{"formula": "rock-salt SrSe", "sg": "Fm-3m", "xc": "DFT-r2SCAN", "density ρ [g/cm3]": 4.469, "average distance from each atom to its closest neighbor [Å]": 3.140, "lattice parameter a [Å]": 6.279, "mean distance between the strontium site and the 6 closest atoms [Å]": 3.140, "experimental value": "density = 4.53 g/cm³ (NaCl type, calculated (X-ray) density), a = 6.23 Å (cF8)"}
{"formula": "CsNdTe₂", "sg": "R-3m", "xc": "DFT-PBEsol", "magnetic moment [μB/atom]": 0.75}